Compound; Symmetry; Case; Functional; Remark; Result
bare W(110); -; "reaction SiMe2Cl2 → SiC2H6* + Cl* + Cl* (in which further bonds part too; SiMe2Cl2 = dichlorodimethylsilane), 1.13 nm² cell, gas at 10 Pa"; transition-state theory on r2SCAN+rVV10; this method missed its lab check on sticking probabilities; "Arrhenius parameter Ea for the rate constant from the adsorbed state at 250 °C 0.38 eV; log10 of the pre-exponential factor for the reaction from the adsorbed state in s⁻¹ at 250 °C 12.1; log10 k_fwd (k_fwd in s⁻¹, adsorbed reactant) at 250 °C 8.4; log10 γ (γ = reaction probability per collision) at 250 °C -0.8"
diamond cubic Si; Fd-3m, cubic; complex of a substitutional tin dopant and a substitutional nitrogen dopant (Sn_Si–N_Si), charge 0, spin 1/2, about C3v symmetry, nucleus: Si with 4 Si at 2.35 to 2.36 Å, 6.0 Å from the atom with the most spin, mean of 3 alike; HSE06; -; "integrated spin magnetization in the atom's Voronoi volume 0.016 electrons; l = 0 projected spin population in the atom's PAW sphere 0.002 electrons; net p-electron spin within the atom's projector augmented-wave sphere 0.004 electrons"
initially bare diamond(100), with symmetric dimers (2×1), after adsorbing 4.0 H per nm²; -; reaction H(g) → H(surface), 1.01 nm² cell; HSE06//r2SCAN+rVV10; "r2SCAN+rVV10 missed its lab check on metals; r2SCAN+rVV10's magnetism here may be an artefact"; avg. reaction energy, zero to current coverage -4.39 eV
wurtzite AlN with Zn on 16.7% of the cation sites and Si on 16.7% of the cation sites; -; (0001) film at 0% biaxial strain, one quasi-random Al32Zn8Si8N48 cell; PBEsol; not checked against measurements; "static dielectric constant in the c-plane, strain-clamped 9.08; clamped static relative permittivity along the c axis 10.36"
p(2×1)-O/Mo(110) (0.5 ML, threefold hollow); -; "C atom (bonded to 3 H and In; C-In 2.22 Å) of intact adsorbed InMe3, coverage 0.89 per nm²"; r2SCAN ΔSCF on r2SCAN+rVV10 geometries; "its lab check passed, but had no case like this; at best metastable, as a reacted form is lower"; C 1s binding energy (referenced to the Fermi level, calibrated to one measured line) 282.68 eV
amorphous SiO2 with 4.1 OH/nm²; -; "reaction C5H15N2Si* + H* → CH4 + C4H12N2Si* at a full inhibitor layer of tris(dimethylamino)(methyl)silane (bound by SiMe(NMe2)3 + H* → SiC5H15N2* + C2H7N; 1.4 per nm²), 1.45 nm² cell"; transition-state theory on ωB97M-V//r2SCAN+rVV10; "r2SCAN+rVV10 missed its lab check on layers' densities and losses; one patch of a glass that a learned potential made; the slab has a lower form"; "Arrhenius desorption energy E_des of the gaseous product, T = 250 °C 0.07 eV; lg(k_des/s⁻¹) for gaseous product desorption, T = 250 °C 11.6"
head-to-tail 90° domain wall on the (011) plane in Pca21 Hf0.75Zr0.25O2; -; a twin that exchanges b and c, by the operation (a,c,-b), cations ordered with one Zr in each 12-atom cell; r2SCAN; not checked against measurements; "domain wall energy density 581.5 mJ/m²; barrier for the whole wall to move one step, with oxygen staying in its cation tetrahedron 132.7 mJ/m²; cross-wall polarization change (O staying in its cation tetrahedron) 73.8 μC/cm²"
CuAl(010)/Cl/CuAl(010) contact (C2/m leads, 7.4 Cl atoms/nm²); -; listed from the bottom up, close-packed rows parallel; r2SCAN; "an idealized interface; a lower structure may exist"; "shortest Cl-Al contact 2.16 Å; shortest Cl-Cu contact 3.37 Å"
clean (110) surface of InP; -; "surface In atom (bonded to 3 P; 0.7 Å below the surface's top heavy atom; one of 6 alike)"; PBEsol ΔSCF on r2SCAN+rVV10 geometries; its calibration, in a metal, may not carry over; vacuum-referenced In 3d5/2 core-level binding energy calibrated against one experimental peak 449.40 eV
gaseous PdOCl; -; name: chlorooxopalladium; ωB97X-D3(BJ); -; "harmonic wavenumber of normal mode 1 of 4 in order of increasing frequency 113 cm-1; harmonic wavenumber of normal mode 2 of 4 in order of increasing frequency 114 cm-1; harmonic wavenumber of normal mode 3 of 4 in order of increasing frequency 386 cm-1; harmonic wavenumber of normal mode 4 of 4 in order of increasing frequency 741 cm-1"
Hf single atom on pristine 1T-phase HfS2 monolayer, free-standing; -; where it lands, in a periodic sheet of 48 atoms; HSE06+rVV10 on r2SCAN+rVV10 geometries; -; "highest occupied level relative to vacuum on the atom side -4.95 eV; LUMO energy relative to the vacuum level on the atom's side -4.39 eV"
4H-SiC; P63mc; Re on Si's site, on the quasi-cubic site of Si, net spin 1 μB at charge +2 and 2 μB at charge +1; r2SCAN; "one charge would lose its carrier to a band; such barriers missed their lab check, and real ones can be far lower"; "classical hole trapping barrier from configuration-coordinate potential energy curves, defect charge +1 before capture 0.10 eV; non-radiative hole-capture barrier by Marcus theory, starting from charge state +1 0.10 eV"
gas-phase reaction SiH2I2 + NH3 → SiH2I(NH2) + HI; -; -; ωB97M-V//PBE0-D3(BJ); "not checked against measurements; the barrier from the reactants' complex may be much higher"; "enthalpy of activation at 298 K (one step, relative to separated reactants) 17.2 kJ mol⁻¹; activation Gibbs energy ΔG‡ at 298 K and 1 bar for a single step, with separated reactants as the zero of energy 60 kJ mol⁻¹; activation Gibbs energy ΔG‡ at 500 K and 1 bar for a single step, with separated reactants as the zero of energy 90 kJ mol⁻¹; activation Gibbs energy ΔG‡ at 700 K and 1 bar for a single step, with separated reactants as the zero of energy 120 kJ mol⁻¹"
Ta at the grain boundary of a Σ5 (001) twist bicrystal of fcc Rh; -; 1.38 solute atoms per nm²; RPBE; the same calculation in r2SCAN missed its lab check; segregation energy at the most stable site, relative to the most stable site in bulk Rh (negative = bound) -0.17 eV
amorphous In-Ga-Zn oxide (In:Ga:Zn = 2:1:3); -; "In atom (with a share of the trapped electrons; neighbours O at 2.07, 2.19, 2.24 and 2.34 Å; nearest metal In at 2.98 Å; 3.42 Å from the defect) at an O vacancy holding one H (charge -1; as H on metal; the missing O was bonded to 2 In and 1 Zn; nearest metals Zn at 1.8 Å, In at 2.1 Å, In at 2.3 Å, In at 3.3 Å and In at 3.4 Å)"; r2SCAN ΔSCF; "not checked against measurements; a learned potential made the glass; metals trap two of the electrons, and in HSE06 such forms are almost never as stable as charge +1; includes a lasting rearrangement of the glass; without the cell's charged background, about 0.2 eV higher per unit of positive charge"; In 3d core-level shift (CLS) from the mean In binding energy in the pristine film -0.37 eV
melt-quenched amorphous InGaZnO4 (quench rate 270 K/ps); -; "O atom (bonded to 2 In and 2 Zn; to 2 In and 1 Zn without the defect; 3.08 Å from the defect) at interstitial H (charge +1; as a hydroxyl; nearest metals Zn at 2.4 Å, Zn at 2.6 Å, In at 2.7 Å, Ga at 3.0 Å and In at 3.0 Å)"; HSE06 on r2SCAN geometries; "such values missed their lab check; a learned potential made the glass; includes a lasting rearrangement of the glass"; ¹⁷O C_Q 4.14 MHz